First-principles data

* pristine monoclinic HfO2(-111), C atom (in C9H24HfN3; bonded to 3 H and N; C-N 1.46 Å) of the adsorbed product of the step Hf(NEtMe)4 → Hf(NEtMe)3* + NEtMe*, coverage 0.76 × 10¹⁴ cm⁻²: r2SCAN on r2SCAN+rVV10 geometries (remark: the product may have lower forms) initial-state Bader charge of C (no core hole) 0.38 e, C Bader charge (core-hole state, incl. hole charge) -0.74 e, core-hole-induced increase in the adsorbate's Bader electron count (overestimates CT) 0.19